r2SCAN gives Mo self-diffusion along the Σ13 (510)[001] symmetric tilt grain boundary in bcc Mo (remark: this method missed its lab check) a V_Mo migration barrier along [001] of 1.15 eV, a V_Mo migration barrier along [1-50] of 2.83 eV and a Mo SIA migration energy along [001] of 0.47 eV.